Calculated properties

According to B3LYP-D4/C-PCM with no outer waters, aqueous [GaCl5]²⁻ (trigonal bipyramidal, singlet) has a shortest bond length from Ga to Cl of 2.284 Å and a longest bond length from Ga to Cl of 2.447 Å.